Computed values

Calculations on a lead atom occupying a carbon lattice site (Pb_C) in 4H-silicon carbide (4H polytype, hexagonal (h) C site, neutral) with r²SCAN yield a displacement of Pb from the lattice site of 0.02 Å.